Simulation summary

r2SCAN+rVV10 predicts that glassy 67.3In2O3–19.6Ga2O3–13.1GeO2 (mol%) (remark: a learned potential made the glass) has a density of 6.427 g/cm³, a Young's modulus of 113 GPa, a mean coordination of the cations of 5.37, a mean bond length of 2.093 Å and a formation energy of -1.83 eV/atom.
a learned potential gives glassy Si20Ge13.5Se47.2S19.3 a density of 3.000 g/cm³, a number density of 30.68 atoms/nm³ and a mean coordination of 2.67.
r2SCAN+rVV10 gives glassy 62ZnO–38SnO2 (mol%) (remark: a learned potential made the glass) a density of 6.136 g/cm³, a Young's modulus of 110 GPa, a mean coordination of the cations of 4.90, a mean bond length of 2.023 Å and a formation energy of -1.67 eV/atom.
r2SCAN+rVV10 gives glassy Hf0.76Si0.24O1.381N0.413 (remark: a learned potential made the glass) a density of 8.125 g/cm³, a Young's modulus of 142 GPa, a mean coordination of the cations of 5.56, a mean bond length of 2.043 Å and a formation energy of -3.04 eV/atom.
r2SCAN+rVV10 gives glassy La0.69Si0.31O1.309N0.231 (remark: a learned potential made the glass) a density of 5.410 g/cm³, a Young's modulus of 83.0 GPa, a mean coordination of the cations of 5.93, a mean bond length of 2.331 Å and a formation energy of -3.23 eV/atom.
r2SCAN+rVV10 gives amorphous Hf48Al26La26 oxynitride with 11% N (remark: a learned potential made the glass) a density of 7.154 g/cm³, a Young's modulus of 120 GPa, a mean coordination of the cations of 5.77, a mean bond length of 2.170 Å and a formation energy of -3.37 eV/atom.
r2SCAN+rVV10 gives amorphous As20Sb20Se60 (remark: a learned potential made the glass) a density of 4.850 g/cm³, a Young's modulus of 17.5 GPa, a mean coordination of 2.47, a mean bond length of 2.538 Å and a formation energy of -0.109 eV/atom.
r2SCAN+rVV10 predicts that glassy 80.2ZrO2–15La2O3–4.8Ta2O5 (mol%) (remark: a learned potential made the glass) has a density of 5.964 g/cm³, a Young's modulus of 123 GPa, a mean coordination of the cations of 6.66, a mean bond length of 2.226 Å and a formation energy of -3.66 eV/atom.
r2SCAN+rVV10 gives glassy 48.8Ta2O5–45TiO2–6.2Sc2O3 (mol%) (remark: a learned potential made the glass) a density of 6.532 g/cm³, a Young's modulus of 106 GPa, a mean coordination of the cations of 5.70, a mean bond length of 1.966 Å and a formation energy of -3.14 eV/atom.
r2SCAN+rVV10 gives amorphous As10Se90 (remark: a learned potential made the glass) a density of 4.225 g/cm³, a Young's modulus of 12.4 GPa, a mean coordination of 2.10, a mean bond length of 2.377 Å and a formation energy of 0.0618 eV/atom.
r2SCAN+rVV10 gives amorphous Hf83Al11La6 oxide (remark: a learned potential made the glass) a density of 8.737 g/cm³, a Young's modulus of 138 GPa, a mean coordination of the cations of 6.30, a mean bond length of 2.111 Å and a formation energy of -3.69 eV/atom.
r2SCAN+rVV10 predicts that glassy 37.9Y2O3–62.1HfO2 (mol%) (remark: a learned potential made the glass) has a density of 7.131 g/cm³, a Young's modulus of 128 GPa, a mean coordination of the cations of 6.37, a mean bond length of 2.211 Å and a formation energy of -3.81 eV/atom.
r2SCAN+rVV10 predicts that glassy 6.4Bi2O3–93.6TeO2 (mol%) (remark: a learned potential made the glass) has a density of 5.992 g/cm³, a Young's modulus of 47.7 GPa, a mean coordination of the cations of 4.21, a mean bond length of 2.025 Å and a formation energy of -1.12 eV/atom.
r2SCAN+rVV10 predicts that glassy 32ZrO2–17SiO2–51TeO2 (mol%) (remark: a learned potential made the glass) has a density of 4.865 g/cm³, a Young's modulus of 57.6 GPa, a mean coordination of the cations of 4.70, a mean bond length of 1.976 Å and a formation energy of -2.22 eV/atom.
r2SCAN+rVV10 predicts that glassy 37.9In2O3–40HfO2–22.1SnO2 (mol%) (remark: a learned potential made the glass) has a density of 7.594 g/cm³, a Young's modulus of 124 GPa, a mean coordination of the cations of 5.90, a mean bond length of 2.126 Å and a formation energy of -2.38 eV/atom.
r2SCAN+rVV10 gives glassy 62.5Al2O3–16.7HfO2–16.7ZrO2–4.2La2O3 (mol%) (remark: a learned potential made the glass) a density of 4.410 g/cm³, a Young's modulus of 141 GPa, a mean coordination of the cations of 5.07, a mean bond length of 1.940 Å and a formation energy of -3.35 eV/atom.
r2SCAN+rVV10 predicts that glassy 62.6SnO2–25.7ZnO–11.7In2O3 (mol%) (remark: a learned potential made the glass) has a density of 6.418 g/cm³, a Young's modulus of 113 GPa, a mean coordination of the cations of 5.44, a mean bond length of 2.074 Å and a formation energy of -1.72 eV/atom.
r2SCAN meta-GGA predicts that melt-quenched amorphous Co81Hf10Zr9 (remark: a learned potential made the glass) has a density of 9.540 g/cm³, a mean coordination of 12.5, a mean bond length of 2.629 Å and a formation energy of -0.0427 eV/atom.
r2SCAN+rVV10 predicts that amorphous Ge19Se54S27 (remark: a learned potential made the glass) has a density of 3.654 g/cm³, a Young's modulus of 12.3 GPa, a mean coordination of 2.38, a mean bond length of 2.307 Å and a formation energy of -0.103 eV/atom.
r2SCAN+rVV10 gives amorphous Al69Ge20Zr11 oxide (remark: a learned potential made the glass) a density of 3.843 g/cm³, a Young's modulus of 130 GPa, a mean coordination of the cations of 4.83, a mean bond length of 1.859 Å and a formation energy of -2.94 eV/atom.
r2SCAN+rVV10 gives glassy 68.4SiO2–20.4Na2O–11.2Al2O3 (mol%) (remark: a learned potential made the glass) a density of 2.376 g/cm³, a Young's modulus of 59.1 GPa, a mean coordination of the cations of 4.39, a mean bond length of 1.945 Å and a formation energy of -2.89 eV/atom.
r2SCAN+rVV10 predicts that glassy 78.3HfO2–15.9TiO2–5.8Sc2O3 (mol%) (remark: a learned potential made the glass) has a density of 8.232 g/cm³, a Young's modulus of 157 GPa, a mean coordination of the cations of 6.33, a mean bond length of 2.087 Å and a formation energy of -3.68 eV/atom.
r2SCAN+rVV10 predicts that glassy 50SiO2–25TiO2–25ZnO (mol%) (remark: a learned potential made the glass) has a density of 3.131 g/cm³, a Young's modulus of 73.1 GPa, a mean coordination of the cations of 4.25, a mean bond length of 1.778 Å and a formation energy of -2.78 eV/atom.
r2SCAN meta-GGA gives amorphous Co55B30W15 (remark: a learned potential made the glass) a density of 10.65 g/cm³, a mean coordination of 11.9, a mean bond length of 2.404 Å and a formation energy of 0.0203 eV/atom.